Simulation summary

compound; symmetry; case; method; remark; gallium-69 hyperfine parameter along the principal axis of weakest coupling [MHz]; ⁶⁹Ga A-tensor eigenvalue of intermediate magnitude [MHz]; principal value of A(⁶⁹Ga) with the greatest magnitude [MHz]
wurtzite GaN; P63mc; Al on Ga's site next to Li on Ga's site, charge 0, spin 1, about C1 symmetry, nucleus: Ga with 4 N at 1.93 to 1.95 Å, 1.95 Å from the atom with the most spin, the higher in isotropic coupling's size of 2 such; DFT-HSE06; the isotropic part lacks core polarization; -50.8; -52.5; -53.4
β-Ga2O3; C2/m, no. 12; In–S defect pair (InGa–SO), charge +1, spin 1/2, on the O site with 3 Ga at a mean 1.91 Å and the Ga site with 6 O at a mean 2.00 Å, about C1 symmetry, nucleus: Ga with 3 O at 1.81 to 1.83 Å and 1 S at 2.23 Å, 2.23 Å from the atom with the most spin; DFT-HSE06; "this charge is never the stable one; the isotropic part lacks core polarization"; -36.3; -38.3; -41.5